DFT results

GGA-PBEsol predicts that an isolated [111] wire in vacuum, 0.47 nm in diameter, of Co (Fm-3m, cubic) (10 atoms per repeat) (remark: partly reconstructed from the ideal cut) has a mean change in bond length after relaxation, relative to the as-cut structure of -3.3 % and a maximum wire width measured from nucleus to nucleus of 3.8 Å.
r2SCAN meta-GGA predicts that an isolated [110] wire in vacuum, 0.93 nm in diameter, of TiAl (P4/mmm, tetragonal) (indices of the four-atom cell, 12 atoms per repeat, as Al6Ti6) (remark: magnetic here, unlike the bulk, perhaps spuriously) has a mean change in bond length after relaxation, relative to the as-cut structure of -1.6 % and a maximum wire width measured from nucleus to nucleus of 8.1 Å.
r2SCAN meta-GGA gives an isolated [111] wire in vacuum, 0.87 nm in diameter, of RuSi (Pm-3m, cubic) (24 atoms per repeat, as Ru12Si12) a mean change in bond length after relaxation, relative to the as-cut structure of -1.8 % and a maximum wire width measured from nucleus to nucleus of 6.9 Å.
r2SCAN meta-GGA predicts that an isolated [10-10] wire in vacuum, 0.97 nm in diameter, of NbSi2 (P6_222, hexagonal) (42 atoms per repeat, as Nb14Si28) has a mean change in bond length after relaxation, relative to the as-cut structure of -1.4 % and a maximum wire width measured from nucleus to nucleus of 8.2 Å.